When Ir-193 Moessbauer spectrometry of Ir1 Pd1 Rh6 (space group C2/m, #12) is calculated with DFT (r2SCAN), the isomer shift against Ir metal (Ir) is 0.80 mm/s. We ran DFT (r2SCAN) on RbScS2 (space group R-3m) and found that its gap slope with pressure is -33.5 meV/GPa, its theoretical gap slope with log volume is 1.75 eV, its theoretical least direct gap slope with log volume is -0.57 eV and its hydrostatic bulk modulus is 52.2 GPa. We ran DFT (r2SCAN) on O12 Ra1 Sc2 Se4 (space group P-1, #2) and found that its electrons per atom (filled shells, Sc 3d) is 1.2, its band centre from the valence band top (filled shells, Sc 3d) is -3.14 eV, its electrons per atom (filled shells, Se 4p) is 2.1, its band centre from the valence band top (filled shells, Se 4p) is -4.75 eV, its electrons per atom (filled shells, O 2p) is 4.9 and its band centre from the valence band top (filled shells, O 2p) is -2.51 eV. We ran DFT (r2SCAN) on Ni2TaGa (space group P63/mmc) and found that its interband ε2 (0.5 eV) is 15, its interband ε2 (0.75 eV) is 18, its interband ε2 (1 eV) is 33, its interband ε2 (1.25 eV) is 23, its interband ε2 (1.5 eV) is 12 and its interband ε2 (2 eV) is 16. When Nb2 Ta1 Ti5 (space group Cm, #8) is calculated with DFT (r2SCAN), the states at Fermi level with spin-orbit coupling is 1.22 per eV per atom and the cohesive energy with spin-orbit coupling is 5.34 eV/atom. When Al2 Mg1 Sn1 Sr1 (space group Imm2, #44) is calculated with DFT (r2SCAN), the absorption of a small sphere in water (400 to 700 nm) is 10 μm²/μm³ and the absorption of a small sphere in water (700 to 1350 nm) is 5.3 μm²/μm³. We ran DFT (r2SCAN) on B24 C1 Li2 (space group P-4n2, #118) and found that its volume is 7 Å³ per atom. We ran DFT (r2SCAN) on Au4 Pd1 Zn5 (space group P4/mmm, #123) and found that its plasma frequency is 8.42 eV, its rms Fermi velocity is 12.7 ×10⁵ m/s, its resistivity times mean free path is 8.98 ×10⁻¹⁶ Ω m², its lowest plasma frequency is 7.62 eV, its highest plasma frequency is 8.80 eV and its resistivity times mean free path along best axis is 8.29 ×10⁻¹⁶ Ω m².